{"compound": "GaAs", "space_group": "P42/mnm", "system": "(100) surface, 10.4 Å film", "experimental value": "GaAs (F-43m): ionisation energy 5.4 eV (single crystal, (100) face, 298 K, photoemission yield spectroscopy)", "method": "SCAN+rVV10", "valence band maximum below the vacuum level [eV]": 5.22}
{"compound": "Fe5CoPt4", "space_group": "Pmmm", "method": "optB88-vdW", "net magnetic moment μ [μ_B/atom]": 1.69}
{"compound": "(11-20)-oriented rhombohedral ordered In0.5Ga0.5F3 surface", "space_group": "R-3", "system": "slab thickness = 5.2 Å", "method": "HISS", "electron affinity χ [eV]": 5.06}
{"compound": "rhombohedral InCrO3", "space_group": "R-3", "system": "neutral In-on-Cr antisite defect (In_Cr), 40-atom supercell, referenced to the pure elements", "method": "r2SCAN", "E_f [eV]": 1.75}
{"compound": "(10-10)-oriented hexagonal Sr2LaAg6 surface", "space_group": "P6/mmm", "system": "slab thickness = 14.2 Å", "method": "r2SCAN", "average nearest-neighbor distance [Å]": 2.928, "slab thickness between the outermost nuclei [Å]": 11.88, "shortest interatomic distance d_min [Å]": 2.717}
{"compound": "stannite-type copper zinc silicon selenide", "experimental value": "Cu2ZnSiSe4 (orthorhombic, wurtzite-derived, Pmn21): band gap 2.2 eV", "method": "PBEsol+D3(BJ)", "theoretical maximum gap around the Fermi energy [eV]": 0.543, "theoretical electronic gap between occupied and empty levels [eV]": 0.543}
{"compound": "orthorhombic Y2Ni3MnGe4", "space_group": "C222", "system": "Pt-for-Ni substitution (Pt_Ni) (4-fold site), 1/9 substitution", "method": "r2SCAN", "remark": "not the ground state", "lattice parameter a [Å]": 5.727, "length of lattice vector b [Å]": 5.731, "lattice parameter c [Å]": 10.03, "average distance from the dopant site to its 4 nearest neighbors [Å]": 2.584, "volumetric strain based on volume per atom [%]": 0.955}
{"compound": "tetragonal SrRhPdP2", "space_group": "I-4m2", "method": "r2SCAN", "D(E) averaged from about 0.4 eV below to about 0.4 eV above EF [states/eV per atom]": 0.567}